Simulation summary

C on O's site next to C on O's site in HfO2 (Pca21) (charge -2, at a 3-fold site of O and a 4-fold site of O, C1 symmetry, local vibrational mode: the highest of 2, mainly a stretch of C-C) was studied in PBEsol at r²SCAN's lattice (remark: its lab check passed, but had no case like this), where its harmonic wavenumber equals 1014 cm-1.
Within r2SCAN, an In atom (bonded to 5 O; 3.97 Å from the defect) at an O vacancy (charge 0; the missing O was bonded to 1 In and 2 Ga; nearest metals Ga at 1.5 Å, In at 1.5 Å, Ga at 2.5 Å, Ga at 3.3 Å and In at 3.4 Å) in amorphous In-Ga oxide (In:Ga = 1:2) (remark: not checked against measurements; a learned potential made the glass; with the core hole its sign may differ) is found to have an initial-state In 1s binding-energy shift (relative to its element's mean in the defect-free film) of -0.15 eV and an initial-state In 1s binding-energy shift (relative to the same atom without the defect) of -0.02 eV.
The reaction O-H* + AlMe2(OiPr) → O-AlMe(OiPr)* + CH4 (first ligand exchange) on OH- and H-passivated Si(100)-2×1 with one of each per dimer, lined up on opposite sides of the dimer row (simulation cell of area 1.18 nm²) was studied in rev-vdW-DF2//r²SCAN+rVV10 (remark: not checked against measurements), where its adsorption energy before reaction (negative if bound) equals -1.63 eV, its reaction energy (from the separated reactants to the separated products) equals -2.10 eV, its reaction energy (from the separated reactants to the separated products, at the best site found) equals -2.49 eV, its reaction energy (from the separated reactants to the adsorbed products, before desorption) equals -2.26 eV and its desorption energy of the gaseous product equals 0.16 eV.
Within HSE06, a substitutional B at the Ge dangling-bond position (2 Ge + 1 O back bonds) near GeO<sub>2</sub>/Ge(001) (z = 0.8 Å into Ge, with z = 0 at interface 1) (remark: one site in one model; shallow levels aren't counted) is found to have a stable charge across the gap of Ge of 0.00 e.
Pb-doped GaAs (F-43m, 3.4×10²⁰ cm⁻³, 1.56% of Ga sites substituted) (periodic charge-neutral doping, pristine r2SCAN lattice constants, SOC not included) was studied in TASK on r²SCAN geometries (remark: not checked against measurements), where its shift of the valence band edge on doping (aligned at the host's cores) equals 0.005 eV, its spectral weight kept by the valence band edge equals 99 %, its share of the valence band edge on Pb equals 0.7 % and its spin splitting of the valence band edge (minority minus majority) equals 0.012 eV.
The band of the antisymmetric Mo-Cl stretch of Cl bonded to Mo (the lower in wavenumber of 2 such; one mode per cell) at the reacting site after the step O-MoCl4* + SiH4 → O-MoHCl3* + SiH3Cl (earlier: MoCl5 binds at O-H and loses Cl as HCl) on α-cristobalite SiO<sub>2</sub>(101) surface with 4.9 single silanol groups per nm² (simulation cell of 1.6 nm²) was studied in rev-vdW-DF2 (remark: not checked against measurements; the product may have lower forms; less sure, as it couples to atoms that were held), where its infrared intensity (per cell, field normal to the surface) equals 0.0 km/mol.
Within r2SCAN, cleavage fracture on a (111) plane decorated with Os_Ir substitutional defects in Ir (Fm-3m, No. 225) (Os coverage 3.91 atoms nm⁻² or 1 per 4 primitive 1×1 cells, no net cell charge, cleavage through a 2.22 Å interlayer gap, Os on the relaxed free surface after separation) is found to have a Bader charge of Os of 0.23 e, a shortest Os-Ir distance of 2.631 Å and a height of Os above the outermost host atom of -0.05 Å.
solid Ti(C5H4tBu)(C5H7N2)Cl2 (C5H7N2 has SMILES Cc1cc(C)[n-]n1) (crystalline molecular solid, P-1 symmetry, primitive-cell Z = 2) was studied in rev-vdW-DF2, where its density equals 1.443 g/cm³ and its lowest optical phonon wavenumber at Γ equals 33 cm-1.
Within r2SCAN, cubic BN (F-43m) with Si on 1.56% of the N sites (1.3×10²¹ cm⁻³) (periodic array of neutral dopants, at the undoped r2SCAN lattice, site symmetry 3m, no spin-orbit coupling) (remark: not checked against measurements; another form is close in energy, and other methods may prefer it) is found to have a computed mean energy of the majority-spin Si p level in the gap (above the valence band edge) of 1.60 eV, a computed bottom of the majority-spin Si p level in the gap (above the valence band edge) of 1.45 eV, a computed top of the majority-spin Si p level in the gap (above the valence band edge) of 1.78 eV, a filling of the majority-spin Si p level in the gap of 100 % and a share on Si of the majority-spin Si p level in the gap of 26 %.
the transition state of the gas-phase ligand exchange RhH(CO)4 + SiH3N(CH3)2 → Rh(N(CH3)2)(CO)4 + SiH4 (singlet path) was studied in ωB97X-D3(BJ), where its magnitude of the imaginary frequency equals 163 cm-1, its C-N distance (additional bond between the two reactants) equals 2.28 Å, its C-N Mayer bond order (additional bond between the two reactants) equals 0.17 and its total Hirshfeld charge on the first reactant's atoms equals 0.21 e.
Within PBEsol, Ni at the Σ3 (112) symmetric tilt boundary with a [1-10] tilt axis in fcc rhodium (taking the place of rhodium atoms, 1.41 solute atoms per square nanometre) (remark: the functionals differ on the solute's moment) is found to have a magnetic moment of the Ni solute of 0.00 μB.
Within DD-PBE0 on HSE06 geometries, a F–Si defect pair (F<sub>O</sub>–Si<sub>Hf</sub>) in HfZrO<sub>4</sub> (Pc, No. 7) (polar orthorhombic phase, Hf and Zr in alternate (001) planes, charge 0, spin 1/2, on the O site with 2 Hf and 1 Zr at a mean 2.11 Å, about C1 symmetry, nucleus: O with 1 Hf at 2.09 Å and 2 Zr at 2.09 to 2.17 Å, 2.53 Å from the atom with the most spin) (remark: this charge is never the stable one) is found to have an isotropic ¹⁷O hyperfine coupling a of -33.0 MHz, an axial ¹⁷O hyperfine coupling b (A∥ = a + 2b) of -4.39 MHz, a quadrupole coupling eQVzz/h of ¹⁷O of 1.39 MHz and a net spin on the atom (in its Voronoi cell) of 0.043 electrons.